First-principles data

Task: estimate the GGA-PBEsol result for V₄CrMo₄ in C2/m, #12.
Answer: mean density of states in a window of roughly ±0.4 eV centred on EF 0.723 states/eV per atom and alloy formation enthalpy from the C2/m parent compounds V₄Mo₅ and V₄Cr₅ 20.59 meV per atom